Calculated properties

Calculations on a neutral Ru vacancy (V_{Ru}) (site 1 of 5) in monoclinic Ru5Pt7 [Cm] (36-atom cell) with HSE06 yield a density of electronic states g(E) within roughly 0.4 eV on either side of the Fermi level of 0.708 states/eV per atom.

Calculations on substitutional Ta on the Sn site (Ta_{Sn}) in A15 Mo3Sn (1 in 8) with PET-OMat-S (machine-learned potential) yield a substitution energy E_sub of -0.48 eV.

Calculations on a neutral Cu vacancy (V_{Cu}) in hexagonal CaCu2Zn9 [P6/mmm] (36-atom cell) with HSE06 yield a density of electronic states g(E) within roughly 0.4 eV on either side of the Fermi level of 0.234 states/eV per atom.

Calculations on orthorhombic Sn2Si2CGe3 [Cmm2] with r²SCAN yield an enthalpy of formation of 0.25 eV per atom.